TaCl3Br in Immm / r2SCAN+D3(BJ) / cell length a: 6.858 Å / b lattice parameter: 8.135 Å / lattice parameter c: 9.341 Å
ordered In₀.₂₅Ga₀.₇₅S in R3m, #160 / r2SCAN+D3(BJ) / cell length a: 3.653 Å / lattice parameter c: 47.21 Å
TiMoSi in P31m, Nb substituting for Ti, 1 in 9 / r2SCAN meta-GGA / cell length a: 6.900 Å / lattice parameter c: 3.280 Å / mean distance between the dopant and its 13 nearest neighbours: 2.887 Å / change in cell volume per atom: 0.290 %
L21 NbCo₂Ga / GGA-PBEsol / cell length a: 5.883 Å / theoretical density: 9.149 g/cc / mean nearest-neighbour distance: 2.548 Å / shortest interatomic distance: 2.548 Å; vs lab value: a = 5.954 Å (Cu2MnAl type)